Calculated properties

[DD-r2SCANH] MgZnGeS4 in I-4, -1.2% uniaxial strain along [110]: calculated E_g = 4.15 eV